{"compound": "VGa₃O₆", "space_group": "C2/c", "method": "r2SCAN+U", "formation energy from the elements [eV per atom]": -2.26}
{"compound": "TiO(SO3)", "space_group": "P21/c", "method": "r2SCAN+U+rVV10", "formation energy from the elements [eV per atom]": -2.17}
{"compound": "ZnCr₂N", "space_group": "P6₃/mmc", "method": "PBEsol", "formation energy from the elements [eV per atom]": -0.32}
{"compound": "CaB₂H₈", "space_group": "Ccce", "method": "r²SCAN", "formation energy from the elements [eV per atom]": -0.12}
{"compound": "Ir₂BaO₅", "space_group": "R3̄m", "method": "r²SCAN", "formation energy from the elements [eV per atom]": -1.40}
{"compound": "Ta₂ZnCaKN₅", "space_group": "Cc", "method": "HSE06", "formation energy from the elements [eV per atom]": -0.89}
{"compound": "Ru₂RhO₆", "space_group": "C2/m", "method": "r²SCAN", "formation energy from the elements [eV per atom]": -1.13}
{"compound": "α-copper niobate", "method": "r²SCAN", "formation energy from the elements [eV per atom]": -2.42}